Computed values

Formula, Space group, Case, Method, Minimum Mn–As interatomic distance in charge state +2 [Å], Minimum Mn–As interatomic distance in charge state +1 [Å]
Al8SbAs7, F-43m, "interstitial Mn, an ordered alloy", HSE06, 2.53, 2.52